dissociation of adsorbed SiClI into SiCl* and I* on Si-terminated t-MoSi₂(112) (tetragonal) / harmonic transition-state theory on r2SCAN+rVV10//rev-vdW-DF2 (remark: the same calculation in rev-vdW-DF2 missed its lab check on barriers; the surface itself rearranges) / log10 of the backward rate constant in s⁻¹ (300 °C, per site at unit coverages): 8.2
elementary step SiH₃OC(CH₃)(CHC(CH₃)(O))* → acac* + SiH₃* over the Co/Si-terminated CoSi₂(110) slab, acac: acetylacetonate / harmonic transition-state theory on r2SCAN+rVV10//rev-vdW-DF2 (remark: the same calculation in rev-vdW-DF2 missed its lab check on barriers; it probably has a faster way to split) / log10 of the backward rate constant in s⁻¹ (300 °C, per site at unit coverages): -3.9 / log10 of the reaction probability per collision from the gas (300 °C): 0.0
conversion of surface-bound SiH₃OC(CH₃)(CHC(CH₃)(O)) to surface-bound SiH₂OC(CH₃)(CHC(CH₃)(O)) plus one H adatom on the silicon-terminated (011) face of PtSi (b the shortest axis, c the longest) / harmonic transition-state theory on rev-vdW-DF2 (remark: this method missed its lab check on barriers) / log10 of the backward rate constant in s⁻¹ (300 °C, per site at unit coverages): 1.7 / log10 of the reaction probability per collision from the gas (300 °C): 0.0
reaction MoH2Cp2* → MoHCp2* + H* on Si-terminated Mo3Si(110) / harmonic transition-state theory on RPBE//rev-vdW-DF2 / log10 of the backward rate constant in s⁻¹ (300 °C, per site at unit coverages): 11.8 / log10 of the reaction probability per collision from the gas (300 °C): -8.1
the reaction SiI3CH3* → SiI2CH3* + I* on Mo(110) / harmonic transition-state theory on r2SCAN+rVV10//rev-vdW-DF2 (remark: the same calculation in rev-vdW-DF2 missed its lab check on barriers; it probably has a faster way to split; no saddle, as the path falls straight to the products; a reactant or product has no intact minimum; further bonds break past the saddle) / log10 of the backward rate constant in s⁻¹ (300 °C, per site at unit coverages): -9.7
elementary step SiHI₃* → SiHI₂* + I* on the Si-terminated (011) surface of IrSi (axes b < a < c) / harmonic transition-state theory on r2SCAN+rVV10//rev-vdW-DF2 (remark: the same calculation in rev-vdW-DF2 missed its lab check on barriers; it probably has a faster way to split; a reactant or product has no intact minimum) / log10 of the backward rate constant in s⁻¹ (300 °C, per site at unit coverages): -9.5
CH₃C(CH₂)(CH₃)N(ads) → CH₃C(CH₃)N(ads) + CH₂(ads) on TaSi₂(10-12) with Si termination / harmonic transition-state theory on RPBE//rev-vdW-DF2 (remark: the surface itself rearranges; the barrier may be far too high, as the path may not begin at the reactant's lowest pose) / log10 of the backward rate constant in s⁻¹ (300 °C, per site at unit coverages): 1.9
Ta(C₂H₅)(CH₃)₃Cl* + H* -> Ta(CH₃)₃Cl* + C₂H₆* step on the Al-terminated Al₃Ta(110) slab / harmonic transition-state theory on optB88-vdW//rev-vdW-DF2 (remark: the same calculation in rev-vdW-DF2 missed its lab check on barriers; only an estimate, as no saddle converged) / log10 of the backward rate constant in s⁻¹ (300 °C, per site at unit coverages): -6.8
reaction Ir(C2H4)2(Cp)* → Ir(cyclo[CCHCHCHCH])(C2H4)2* + H* on Ir(111) / harmonic transition-state theory on RPBE//rev-vdW-DF2 (remark: the barrier may be too low, as DFT didn't follow the whole path; no saddle, as the path falls straight to the products) / log10 of the backward rate constant in s⁻¹ (300 °C, per site at unit coverages): -3.5 / log10 of the reaction probability per collision from the gas (300 °C): -10.8
splitting of RhH(PF₃)* into co-products RhH* and PF₃* on the (111) face of rhodium / harmonic transition-state theory on r2SCAN+rVV10//rev-vdW-DF2 (remark: the same calculation in rev-vdW-DF2 missed its lab check on barriers; the slab's lower magnetic state isn't used) / log10 of the backward rate constant in s⁻¹ (300 °C, per site at unit coverages): 12.3
Cu(111) surface reaction between an adsorbed hfac ligand and N₂H₄* that produces H(hfac)* and NH₂NH*, Hhfac: hexafluoroacetylacetone (enol), hfac: hexafluoroacetylacetonate / harmonic transition-state theory on r2SCAN+rVV10//rev-vdW-DF2 (remark: the same calculation in rev-vdW-DF2 missed its lab check on barriers) / log10 of the backward rate constant in s⁻¹ (300 °C, per site at unit coverages): 11.5
acetylacetone dissociation (Hacac* → acac* + H*) on Pt(111), Hacac: acetylacetone (enol), acac: acetylacetonate / harmonic transition-state theory on RPBE//rev-vdW-DF2 / log10 of the backward rate constant in s⁻¹ (300 °C, per site at unit coverages): 12.7 / log10 of the reaction probability per collision from the gas (300 °C): -12.5
reaction of adsorbed H₂ with adsorbed Cl to give adsorbed HCl and adsorbed H on Ru(0001) pre-covered with 6.9 Cl atoms per nm², 1.02 nm² cell / harmonic transition-state theory on RPBE//rev-vdW-DF2 (remark: an adsorbed state may be short-lived) / log10 of the backward rate constant in s⁻¹ (300 °C, per site at unit coverages): 0.9
Langmuir–Hinshelwood step Al(CH₃)₂* + WO₂Cl₂* → Al(CH₃)₂Cl* + WO₂Cl* on W(110) / harmonic transition-state theory on r2SCAN+rVV10//rev-vdW-DF2 (remark: the same calculation in rev-vdW-DF2 missed its lab check on barriers; only an estimate, as no saddle converged) / log10 of the backward rate constant in s⁻¹ (300 °C, per site at unit coverages): 8.1
reaction Ni(CH2CHCH2)(Cp)* → Ni(cyclo[CCHCHCHCH])(CH2CHCH2)* + H* on Al/Ni-terminated NiAl(110) precovered with 3.2 I per nm², 0.94 nm² cell / harmonic transition-state theory on r2SCAN+rVV10//rev-vdW-DF2 (remark: the same calculation in rev-vdW-DF2 missed its lab check on clean surfaces' barriers; the layer rearranges into a higher form than its reference, and a lower one may exist) / log10 of the backward rate constant in s⁻¹ (300 °C, per site at unit coverages): 0.6
Si₂H₆_ads + F_ads → SiH₃SiH₂_ads + HF_ads over MnP-type RhSi(011) with Si termination (cell axes b < a < c) / harmonic transition-state theory on optB88-vdW//rev-vdW-DF2 (remark: the same calculation in rev-vdW-DF2 missed its lab check on barriers; an adsorbate has partly split; the barrier may be far too high, as the path may not begin at the reactant's lowest pose; probably too high; only an estimate, as no saddle converged) / log10 of the backward rate constant in s⁻¹ (300 °C, per site at unit coverages): 10.0
reaction HF* → F* + H* on Al-terminated θ-CuAl2(001) precovered with 10.9 F per nm², 1.46 nm² cell / harmonic transition-state theory on RPBE//rev-vdW-DF2 (remark: the surface itself rearranges; the layer has a lower arrangement that the search missed; the barrier may be too high, as the path starts above the reactants' lowest state; counts from the reactant's rearranged layer; the top may be too high, as its layer is in a higher form than the reactant's; the search may have missed a lower arrangement of the layer; may include a further rebuilding of the surface; the saddle is mainly another motion than the bond's breaking) / log10 of the backward rate constant in s⁻¹ (300 °C, per site at unit coverages): -7.7
the reaction SiI2N(C(CH3)(NCH(CH3)2))(CH(CH3)2)* → iPr-amd* + SiI2* on Ni/Si-terminated NiSi(111), iPr-amd: N,N'-diisopropylacetamidinate / harmonic transition-state theory on RPBE//rev-vdW-DF2 (remark: the surface itself rearranges; a bond is so stretched that an adsorbate may be little more than its pieces; close to its periodic image, so may depend on the cell's size; further bonds break past the saddle) / log10 of the backward rate constant in s⁻¹ (300 °C, per site at unit coverages): -1.8
the reaction MoO(NH)* → Mo(NH)* + O* on Mo/N-terminated β-Mo2N(001) / harmonic transition-state theory on rev-vdW-DF2 (remark: this method missed its lab check on barriers; the program warned about an electronic state; the saddle has no imaginary mode on a rigid slab) / log10 of the backward rate constant in s⁻¹ (300 °C, per site at unit coverages): 7.8
reaction Sc(Me-amd)3* → Sc(Me-amd)2* + Me-amd* on Al/Sc-terminated Al3Sc(111), Me-amd: N,N'-dimethylacetamidinate / harmonic transition-state theory on RPBE//rev-vdW-DF2 / log10 of the backward rate constant in s⁻¹ (300 °C, per site at unit coverages): 6.8 / log10 of the reaction probability per collision from the gas (300 °C): -15.6
decomposition of chemisorbed or physisorbed SiCl₂F₂ to surface-bound SiClF₂ and Cl on Co/Si-terminated CoSi(100) / harmonic transition-state theory on RPBE//rev-vdW-DF2 (remark: DFT didn't follow the whole path) / log10 of the backward rate constant in s⁻¹ (300 °C, per site at unit coverages): -0.5 / log10 of the reaction probability per collision from the gas (300 °C): -11.6
surface dissociation step CH(ad) → C(ad) + H(ad) on CoAl(110), Al/Co termination / harmonic transition-state theory on optB88-vdW//rev-vdW-DF2 (remark: the same calculation in rev-vdW-DF2 missed its lab check on barriers; a lower minimum than the products' lies just after the saddle) / log10 of the backward rate constant in s⁻¹ (300 °C, per site at unit coverages): 5.3
surface decomposition of SiBrI₂* to SiI₂* + Br* on the Si termination of NbSi₂(10-12) / harmonic transition-state theory on RPBE//rev-vdW-DF2 (remark: the surface itself rearranges) / log10 of the backward rate constant in s⁻¹ (300 °C, per site at unit coverages): 6.4
SiFI(ads) → SiI(ads) + F(ads) on C54-TiSi₂(131) (Si/Ti termination, a < b < c) / harmonic transition-state theory on RPBE//rev-vdW-DF2 (remark: the surface itself rearranges) / log10 of the backward rate constant in s⁻¹ (300 °C, per site at unit coverages): 12.1